First-principles data

Crystal, Symmetry, Case, Functional, Remark, Result
silver metatitanate, No. 15, -, r2SCAN with spin–orbit coupling, "The holes are so heavy that they may hop rather than move in bands, which the calculation assumes", undoped Seebeck coefficient with scattering by density of states (900 K) -924 μV/K
monoclinic praseodymium aluminium borate, -, -, DFT-r2SCAN, -, isochoric specific heat at 298 K 0.640 J/(g K)
Ca₇H₁₂Cl₂, No. 174, positive charge carriers (holes), r2SCAN with spin–orbit coupling, "The holes are so heavy that they may hop rather than move in bands, which the calculation assumes", Seebeck coefficient at 900 K (doping 1e+18 per cm³) 834 μV/K; Seebeck coefficient at 900 K (doping 1e+19 per cm³) 636 μV/K; Seebeck coefficient at 900 K (doping 1e+20 per cm³) 437 μV/K; Seebeck coefficient at 900 K (doping 1e+21 per cm³) 237 μV/K
Sr₃LaMn₂W₂O₁₂, No. 1, -, r2SCAN+U, -, mean phonon frequency (Sr) 132 cm-1; mean phonon frequency (La) 122 cm-1; mean phonon frequency (Mn) 199 cm-1; mean phonon frequency (W) 187 cm-1; mean phonon frequency (O) 398 cm-1